Simulation summary

Q: What does MACE-MPA-0 (machine-learned potential) give for LaYAl2O6 in P4/mmm (+1.5% biaxial strain in the (001) plane)?
A: The total energy per atom referenced to zero strain is 5.442 meV atom⁻¹ and the half-trace of the in-plane stress tensor (compression negative) is 5.363 GPa.